Calculations on GeSc4STe6 (P-3m1, No. 164) with HSE03 yield a theoretical band-gap energy of 0.45 eV.
Calculations on ScCuSe2 (I-42d, No. 122) with LDA yield a lowest optical phonon frequency at Γ (imaginary shown as negative) of 35.57 1/cm.
Calculations on TaNb2TiC4 (Pmmm, No. 47) with PBEsol yield a lowest optical phonon frequency at Γ (imaginary shown as negative) of 143.2 1/cm, an electron-phonon mass enhancement parameter λ of 0.612 and a conduction-electron mean free path at 300 K of 5.361 nm.
Calculations on GaAl2Cu3S6 (C2/m, No. 12) with PBEsol yield an ε(0) of 11.2.